First-principles data

crystal & space group & system & functional & result \\
\hline
WAl4 & I4/m & - & GGA-PBEsol & product of resistivity and electron mean free path along the c direction 16.76 10⁻¹⁶ Ω m² \\
tetragonal SrNiSn$_2$Ge & I4mm & - & r2SCAN meta-GGA & product of resistivity and electron mean free path along the c direction 22.86 10⁻¹⁶ Ω m² \\
trigonal La$_3$Ag$_2$Al & P-3m1 & - & r2SCAN meta-GGA & product of resistivity and electron mean free path along the c direction 20.86 10⁻¹⁶ Ω m² \\
tetragonal SrPdAlSi$_2$ & I-4m2 & - & r2SCAN meta-GGA & product of resistivity and electron mean free path along the c direction 25.57 10⁻¹⁶ Ω m² \\
CdAg & R-3m & - & r2SCAN meta-GGA & product of resistivity and electron mean free path along the c direction 9.521 10⁻¹⁶ Ω m² \\
tetragonal SrMoIr & P4/nmm & - & r2SCAN meta-GGA & product of resistivity and electron mean free path along the c direction 87.05 10⁻¹⁶ Ω m² \\
tetragonal MgLa$_4$Cu & P4/mmm & - & GGA-PBEsol & product of resistivity and electron mean free path along the c direction 15.21 10⁻¹⁶ Ω m²; VRH Poisson's ratio 0.280; longitudinal acoustic velocity (polycrystalline average) 2.840 km/s; v$_t$ (polycrystal) 1.570 km/s; Θ$_D$ (elastic) 170.9 K \\
Ti2Ge & I4/mcm & - & r2SCAN meta-GGA & product of resistivity and electron mean free path along the c direction 10.48 10⁻¹⁶ Ω m²; energy per atom referenced to the P-62m structure 60.19 meV atom⁻¹ \\
tetragonal LaSnC & P4/nmm & - & GGA-PBEsol & product of resistivity and electron mean free path along the c direction 26.70 10⁻¹⁶ Ω m² \\
tetragonal LaCuGe$_3$ & I4mm & - & r2SCAN meta-GGA & product of resistivity and electron mean free path along the c direction 44.13 10⁻¹⁶ Ω m² \\
hexagonal Ba$_2$Zn$_2$SnAs & P-6m2 & at the lattice parameters of Ba$_2$Au$_2$SnAs & r2SCAN meta-GGA & product of resistivity and electron mean free path along the c direction 101.8 10⁻¹⁶ Ω m² \\
Au2AgPd2Sn & P-4m2 & - & GGA-PBEsol & product of resistivity and electron mean free path along the c direction 15.83 10⁻¹⁶ Ω m² \\